Simulation summary

[rev-vdW-DF2//r²SCAN+rVV10] AlMe3 adsorbed on α-cristobalite SiO2(101) with 4.9 single silanols per nm², coverage 0.61 per nm², intact (remark: the same calculation in r2SCAN+rVV10 missed its lab check; counts from the monomer, though the vapour can be largely dimers): E_ad (negative values indicate attraction to the surface) = -0.96 eV
[r²SCAN+rVV10] amorphous InGaZnO4 film surface with an areal OH density of 6.9/nm², bis(ethylcyclopentadienyl)ruthenium adsorbed on a full inhibitor layer of (dimethylamino)trimethylsilane (bound by SiMe3(NMe2) + H* → SiC3H9* + C2H7N; 3.4 per nm²), 1.16 nm² cell (remark: not checked against measurements; crowded by its periodic images; one patch of a glass that a learned potential made; the slab has a lower form): adsorption energy of the intact molecule, negative when bound = -0.69 eV